SrH2 (Fm-3m) | PBE | calculated E_g^dir 2.911 eV
Mn6AgZnN2 (P4/mmm) | MACE-MPA-0 (machine-learned potential) | lowest ω_opt(Γ) (< 0 if imaginary) 107.8 1/cm
WMoSe4 (P-6m2) | rev-vdW-DF2 | enthalpy of formation -0.62 eV atom⁻¹
Sc2Ga2AlN5 (C2/m), using the Sc2In2AlN5 cell parameters | PBEsol | directional harmonic mean hole mass ⟨1/m_h*⟩⁻¹ 0.405 m_e